Crystal; Case; Method; Remark; Result
m-HfO2(-111) bearing 2.3 nm⁻² terminal and 2.3 nm⁻² bridging OH, then dosed with 0.8 nm⁻² HCl; recoil ejection of Cl from the surface, 1.31 nm² slab at 0 K, outermost Cl launched along the outward normal, 1 bond to substrate Hf; r²SCAN molecular dynamics; "not checked against measurements; it probably comes clear as an ion, and the cost of making it neutral is counted"; est. post-escape outward K.E. of Cl (recoil energy 6.114 eV) 0.09 eV
bare NiAl(110) + 8.7 Cl/nm²; recoil ejection of Cl from the surface, kick along the outward normal to the Cl atom, which has 1 Cl-Ni and 2 Cl-Al bonds to the surface and is outermost, 0.92 nm² cell at 0 K; r²SCAN molecular dynamics; not checked against measurements; "est. post-escape outward K.E. of Cl (recoil energy 4.08 eV) 0.33 eV; est. post-escape outward K.E. of Cl (recoil energy 5.325 eV) 1.50 eV"